Calculated properties

| formula | symmetry | system | theory | remark | result |
|---|---|---|---|---|---|
| HfSiO4 | I41/amd | N on O's site next to a vacancy of O, charge -1, atom: Hf with 1 N at 2.11 Å and 6 O at 2.14 to 2.29 Å, 2.1 Å from the defect | PBEsol ΔSCF on r2SCAN geometries | such values missed their lab check, which had only other elements; the frozen core may make Hf's shifts 10 to 20% too large | core-level Hf 4f binding-energy shift (relative to the perfect crystal) -0.90 eV |
| monoclinic HfO2 | P21/c | Sn on Hf's site next to interstitial H, charge -1, atom: Hf with 7 O at 2.06 to 2.31 Å and 1 H at 2.08 Å, 2.1 Å from the defect | r2SCAN ΔSCF | such values missed their lab check, which had only other elements; the frozen core may make Hf's shifts 10 to 20% too large | core-level Hf 4f binding-energy shift (relative to the perfect crystal) -0.47 eV; initial-state part of the Hf 4f shift (relative to the perfect crystal) -0.31 eV; final-state (screening) part of the Hf 4f shift (relative to the perfect crystal) -0.16 eV |